Computed values

Q: What does r2SCAN give for Na2Si2O5 (sodium disilicate) (space group Pbam)?
A: The net magnetization is 0.0 μ_B/atom.

Task: estimate the r²SCAN+U result for Sr16MnCr7W8O48 (space group I4/m) (remark: the magnetic order is undecided).
Answer: net magnetization 0.1 μ_B/atom

Q: What does r2SCAN give for In4B9N13 (space group P-3m1)?
A: The net magnetization is 0.0 μ_B/atom.

Task: estimate the r2SCAN result for Ca2ErTaO6 (space group Pc) (remark: 4f moments left out).
Answer: net magnetization 0.0 μ_B/atom

Q: What does r²SCAN+U give for MgTi3O6 (space group R-3)?
A: The net magnetization is 0.0 μ_B/atom.

Q: What does r2SCAN give for Ni5Pt3 (space group P3m1) (remark: the magnetic order is undecided)?
A: The net magnetization is 0.6 μ_B/atom.

Task: estimate the r²SCAN+rVV10 result for Nd11As11Se10 (space group C2/m) (remark: 4f moments left out).
Answer: net magnetization 0.0 μ_B/atom

Task: estimate the r2SCAN result for Ni16Ge15Te (space group Pm).
Answer: net magnetization 0.0 μ_B/atom

Q: What does r2SCAN give for A15 Nb3Ir?
A: The net magnetization is 0.0 μ_B/atom.

Q: What does r2SCAN give for La3Au8Ga3 (space group C2/m)?
A: The net magnetization is 0.0 μ_B/atom.

Q: What does r²SCAN+rVV10 give for Ba3GeI2 (space group C2/m)?
A: The net magnetization is 0.0 μ_B/atom.

Task: estimate the r2SCAN result for TiSi2O6 (space group Pbcn).
Answer: net magnetization 0.0 μ_B/atom

Q: What does r2SCAN give for BaNi5Ga3 (space group P4/mmm)?
A: The net magnetization is 0.0 μ_B/atom.

Q: What does r2SCAN give for Hf2Ta4C5 (space group C2/c)?
A: The net magnetization is 0.0 μ_B/atom.

Q: What does r²SCAN+rVV10 give for K9Hg5TlTe5 (space group I-4)?
A: The net magnetization is 0.0 μ_B/atom.

Q: What does r2SCAN give for SrPd3Se4 (space group Pm-3n)?
A: The net magnetization is 0.0 μ_B/atom.

Q: What does r²SCAN+rVV10 give for LiAlGeTe4 (space group I-4)?
A: The net magnetization is 0.0 μ_B/atom.

Task: estimate the r²SCAN+rVV10 result for ordered In0.75Ga0.25Te (space group R3m).
Answer: net magnetization 0.0 μ_B/atom

Task: estimate the r2SCAN result for Sc5Hf3Hg3B12Bi (space group P3m1).
Answer: net magnetization 0.0 μ_B/atom

Q: What does r2SCAN give for TaRh4Zn2 (space group Cmmm)?
A: The net magnetization is 0.0 μ_B/atom.

Task: estimate the r²SCAN+rVV10 result for AgAlGe2S4 (space group P2_1/c).
Answer: net magnetization 0.0 μ_B/atom

Task: estimate the r2SCAN result for ordered Rb0.5Na0.5SmO2 (space group P6_3/mmc) (remark: 4f moments left out).
Answer: net magnetization 0.0 μ_B/atom

Q: What does r2SCAN give for BaZnAsF (space group P4/nmm)?
A: The net magnetization is 0.0 μ_B/atom.

Q: What does r²SCAN+rVV10 give for Sr2YBiO6 (space group P2_1/c)?
A: The net magnetization is 0.0 μ_B/atom.

Q: What does r2SCAN give for Gd5Rh11 (space group F-43m) (remark: the magnetic order is undecided)?
A: The net magnetization is 2.2 μ_B/atom.

Q: What does r2SCAN give for V16N17 (space group P-6m2) (remark: the magnetic order is undecided)?
A: The net magnetization is 0.0 μ_B/atom.

Q: What does r²SCAN+rVV10 give for PdPS (palladium phosphide sulfide) (space group Pbcn)?
A: The net magnetization is 0.0 μ_B/atom.

Q: What does r²SCANh give for LiLa2AgO4 (space group P4/mmm)?
A: The net magnetization is 0.0 μ_B/atom.

Q: What does r²SCAN+U give for Cs16Li16Co7O28(SO4) (space group P1) (remark: the magnetic order is undecided)?
A: The net magnetization is 0.1 μ_B/atom.

Task: estimate the r2SCAN result for cubic magnesium peroxide.
Answer: net magnetization 0.0 μ_B/atom

Q: What does r2SCAN give for Ti2Ta2C3 (space group C2/m)?
A: The net magnetization is 0.0 μ_B/atom.

Task: estimate the r²SCAN+rVV10 result for ZnB2O4 (space group I-42d).
Answer: net magnetization 0.0 μ_B/atom